First-principles data

Within r2SCAN+rVV10 shifted to the HSE06 gap, RbMnCrSe3 (P21/m) is found to have a long-wavelength limit of the optical refractive index n$_{∞}$ of 2.56, an ε$_{inf}$ of 6.55, a refractive index at a wavelength of 589 nm of 2.98, a long-wavelength birefringence of 0.331, a birefringence at 589 nm of 0.656 and a direct absorption onset at α = 1 μm⁻¹ of 2.20 eV.

Within r2SCAN+U shifted to the HSE06 gap, MoLiFr$_{2}$F$_{6}$ (Fm$\bar{3}$m) is found to have a long-wavelength limit of the optical refractive index n$_{∞}$ of 1.65, an ε$_{inf}$ of 2.73, a refractive index at a wavelength of 589 nm of 1.67, an Abbe number of 63, a direct absorption onset at α = 1 μm⁻¹ of 7.43 eV and a calculated excess of the optical onset over the energy gap of 2.92 eV.

Mn$_{5}$CuO$_{12}$ (C2/m) was studied in r2SCAN+U+rVV10 shifted to the HSE06 gap, where its long-wavelength limit of the optical refractive index n$_{∞}$ equals 2.67, its ε$_{inf}$ equals 7.11, its refractive index at a wavelength of 589 nm equals 3.02, its long-wavelength birefringence equals 0.626, its birefringence at 589 nm equals 0.839 and its direct absorption onset at α = 1 μm⁻¹ equals 1.78 eV.

Fe$_{2}$Si$_{3}$ (Pbcn) was studied in r2SCAN shifted to the HSE06 gap, where its long-wavelength limit of the optical refractive index n$_{∞}$ equals 4.26, its ε$_{inf}$ equals 18.2, its refractive index at a wavelength of 589 nm equals 6.03, its long-wavelength birefringence equals 0.368, its birefringence at 589 nm equals 1.504 and its direct absorption onset at α = 1 μm⁻¹ equals 1.74 eV.

Within r2SCAN+U+rVV10 shifted to the HSE06 gap, Mn$_{2}$CsBr$_{6}$ (C2/m) is found to have a long-wavelength limit of the optical refractive index n$_{∞}$ of 2.60, an ε$_{inf}$ of 6.74, a refractive index at a wavelength of 589 nm of 1.96, a long-wavelength birefringence of 1.255, a birefringence at 589 nm of 0.682 and a direct absorption onset at α = 1 μm⁻¹ of 0.58 eV.

BaLiRb$_{2}$Br$_{5}$ (Cmc2$_{1}$) was studied in r2SCAN+rVV10 shifted to the HSE06 gap, where its long-wavelength limit of the optical refractive index n$_{∞}$ equals 1.70, its ε$_{inf}$ equals 2.87, its refractive index at a wavelength of 589 nm equals 1.72, its long-wavelength birefringence equals 0.014, its birefringence at 589 nm equals 0.015 and its Abbe number equals 37.

Within r2SCAN shifted to the HSE06 gap + spin-orbit coupling, Na$_{2}$RbCsI$_{4}$ (P2/m) is found to have a long-wavelength limit of the optical refractive index n$_{∞}$ of 1.78, an ε$_{inf}$ of 3.17, a refractive index at a wavelength of 589 nm of 1.83, a long-wavelength birefringence of 0.014, a birefringence at 589 nm of 0.016 and an Abbe number of 25.

Within r2SCAN shifted to the HSE06 gap, ZrBi$_{2}$O$_{5}$ (Pnma) is found to have a long-wavelength limit of the optical refractive index n$_{∞}$ of 2.53, an ε$_{inf}$ of 6.39, a refractive index at a wavelength of 589 nm of 2.66, a long-wavelength birefringence of 0.143, a birefringence at 589 nm of 0.167 and a direct absorption onset at α = 1 μm⁻¹ of 3.10 eV.